Simulation summary

Calculations on MoTiSe4 in C2/m, No. 12 with rVV10 yield an average DOS within approximately ±0.4 eV of the Fermi level of 0.656 states/eV per atom.

With rVV10, we obtain for PTe in C2/m, No. 12 (remark: doubtful: the cells may differ in a second way, such as a distortion that only some of them made, so their differences needn't come from the stated change) an average DOS within approximately ±0.4 eV of the Fermi level of 0.273 states/eV per atom.

With SOGGA, we obtain for the neutral Ga self-interstitial in GaPd2Sc2 in Immm, No. 71 (30 atoms/cell) an average DOS within approximately ±0.4 eV of the Fermi level of 0.661 states/eV per atom.

Calculations on a B atom occupying an O lattice site in Ti6CO2 in P-31m, No. 162 (site fraction 1/6) with LDA yield an average DOS within approximately ±0.4 eV of the Fermi level of 0.866 states/eV per atom.

Calculations on neutral antisite N on the C sublattice (site 1 of 2) in Zr5C4N in Immm, No. 71 (30 atoms/cell) with optB86b-vdW yield an average DOS within approximately ±0.4 eV of the Fermi level of 0.186 states/eV per atom.

Calculations on a neutral In-on-Ag antisite (5-fold site) in La2Ag3Zn4In in P-4m2 (30-atom cell) with r2SCAN yield an average DOS within approximately ±0.4 eV of the Fermi level of 0.623 states/eV per atom.

With HSE06, we obtain for an Au atom occupying an Al lattice site in AlCo2Si2 in P-3m1, No. 164 (site fraction 1/6) an average DOS within approximately ±0.4 eV of the Fermi level of 0.242 states/eV per atom.

With r2SCAN+D3(BJ), we obtain for a Sn atom occupying a Ge lattice site in Ti5Ge3 in P-31m, No. 162 (site fraction 1/18) an average DOS within approximately ±0.4 eV of the Fermi level of 0.685 states/eV per atom.

Calculations on neutral antisite Bi on the Te sublattice (site 1 of 2) in BiY4Te3 in I4/mmm, No. 139 (40 atoms/cell) with PBEsol (remark: doubtful: the average over energy may be far from the value at the Fermi level itself, and can even change the other way) yield an average DOS within approximately ±0.4 eV of the Fermi level of 0.490 states/eV per atom.

With PBEsol, we obtain for a Cu atom occupying a Pd lattice site (site 1 of 4) in BiAl2Pd9 in P4/mmm, No. 123 (site fraction 1/36) an average DOS within approximately ±0.4 eV of the Fermi level of 0.546 states/eV per atom.

Calculations on a neutral Mg vacancy defect (9-fold site) in Ga2Mg4N in I4_1/amd, No. 141 (28 atoms/cell) with BEEF-vdW yield an average DOS within approximately ±0.4 eV of the Fermi level of 0.259 states/eV per atom.

With PBEsol, we obtain for Zn substituting for Cu (site 2 of 2) in Cu4NiSi2S7 in P1 (1 in 8) an average DOS within approximately ±0.4 eV of the Fermi level of 0.393 states/eV per atom, a spin polarisation of the electronic states near the Fermi level of -26.78 %, a net spin magnetization integrated over the cell of 2.651 μ_B and a largest on-site spin moment of 0.740 μ_B.

Calculations on neutral antisite Sn on the Si sublattice in SnGeSi in P-3m1, No. 164 (24 atoms/cell) with PBEsol yield an average DOS within approximately ±0.4 eV of the Fermi level of 0.246 states/eV per atom.

With vdW-DF2, we obtain for SnNb5 in C2/m, No. 12 an average DOS within approximately ±0.4 eV of the Fermi level of 0.942 states/eV per atom.

Calculations on Ti2NbSi6 in C222 with HSEsol yield an average DOS within approximately ±0.4 eV of the Fermi level of 0.244 states/eV per atom.

With HSEsol, we obtain for a neutral Si vacancy in Zr2CoSi in Pmc21 (32-atom cell) an average DOS within approximately ±0.4 eV of the Fermi level of 0.616 states/eV per atom.

With PBEsol, we obtain for neutral antisite Zr on the Si sublattice in PtZr2Si2 in Immm, No. 71 (35 atoms/cell) an average DOS within approximately ±0.4 eV of the Fermi level of 0.542 states/eV per atom.

With r2SCAN-L, we obtain for a Ge atom occupying a Si lattice site in Pd4Si in Fdd2, No. 43 (12.5% Ge doping) (remark: doubtful: the cells may differ in a second way, such as a distortion that only some of them made, so their differences needn't come from the stated change) an average DOS within approximately ±0.4 eV of the Fermi level of 0.466 states/eV per atom.

With SOGGA, we obtain for a Re atom occupying a Co lattice site in Co2B in I4/mcm, No. 140 (site fraction 1/16) an average DOS within approximately ±0.4 eV of the Fermi level of 1.016 states/eV per atom, a spin polarisation of the electronic states near the Fermi level of -40.57 %, a net spin magnetization integrated over the cell of 12 μ_B and a largest on-site spin moment of 1.300 μ_B.

With BLYP, we obtain for Al substituting for Ge in Ti3Ir2Ge3 in P-62m (1 in 9) an average DOS within approximately ±0.4 eV of the Fermi level of 0.655 states/eV per atom.

With HSE06, we obtain for neutral antisite Hf on the In sublattice (next to 4 Hf, 4 In and 4 Sc) in In3HfSc2 in P4/mmm, No. 123 (24 atoms/cell) an average DOS within approximately ±0.4 eV of the Fermi level of 0.656 states/eV per atom.

Calculations on a Bi atom occupying a Te lattice site (site 2 of 3) in Ti2STe3 in Pm, No. 6 (site fraction 1/12) with MS-PBEl yield an average DOS within approximately ±0.4 eV of the Fermi level of 0.430 states/eV per atom.

Calculations on neutral antisite Al on the Cu sublattice in Al9Cu2Pt4 in P-1, No. 2 (30 atoms/cell) with PBEsol yield an average DOS within approximately ±0.4 eV of the Fermi level of 0.225 states/eV per atom.

With HISS, we obtain for Zn substituting for Mn (site 1 of 2) in Mn2FeCoN4 in I-4 (1 in 8) an average DOS within approximately ±0.4 eV of the Fermi level of 0.266 states/eV per atom.

With PBEsol, we obtain for a neutral Ru vacancy (site 2 of 5) in CrRu5 in Cm (36-atom cell) an average DOS within approximately ±0.4 eV of the Fermi level of 0.946 states/eV per atom.

With rVV10, we obtain for a Te atom occupying a Se lattice site (site 4 of 7) in W3TaSSe7 in Cm, No. 8 (14.3% Te doping) an average DOS within approximately ±0.4 eV of the Fermi level of 0.340 states/eV per atom.

Calculations on a neutral Cr vacancy in Hf2CrRh in P4/mmm (32-atom cell) with PBEsol yield an average DOS within approximately ±0.4 eV of the Fermi level of 0.833 states/eV per atom, a spin polarisation of the electronic states near the Fermi level of -32.24 %, a net spin magnetization integrated over the cell of 6.852 μ_B and a largest on-site spin moment of 1.741 μ_B.

Calculations on CrHfSi in Pnma, No. 62 with r2SCAN+rVV10 yield an average DOS within approximately ±0.4 eV of the Fermi level of 0.550 states/eV per atom.

Calculations on a neutral O interstitial in Al2Yb in Fd-3m, No. 227 (24 atoms/cell) with HSE06 yield an average DOS within approximately ±0.4 eV of the Fermi level of 0.416 states/eV per atom.

Calculations on a Pd atom occupying a Pt lattice site in SnPt3Ca2 in R-3m, No. 166 (site fraction 1/12) with HSE06 yield an average DOS within approximately ±0.4 eV of the Fermi level of 0.333 states/eV per atom.

Calculations on Ga2In2STe3 in Cm, No. 8 with PBEsol yield an average DOS within approximately ±0.4 eV of the Fermi level of 0.389 states/eV per atom.

With HSE06, we obtain for Nb substituting for Ta in Ti3TaIn2C2 in P3m1 (1 in 4) an average DOS within approximately ±0.4 eV of the Fermi level of 0.266 states/eV per atom.